Simulation summary

Formula, Symmetry, System, Method, Remark, Electron band mass [m₀]
Pb3SnTe4, C2/m, -1% biaxial strain in the (001) plane, MS2, doubtful, 0.13